1. L10 AuNi, no spin: r²SCAN+rVV10 (remark: doubtful: it includes the strain energy of another functional's geometry) relative energy E_rel (FM-initialized state taken as zero) 24.73 meV per Ni atom
2. W2MoSi4Ge2 (C2), -2.4% biaxial strain in the (001) plane: DFT (PBE) E_strain 20.24 meV/atom, mean in-plane stress σ∥ (positive = tensile) -9.903 GPa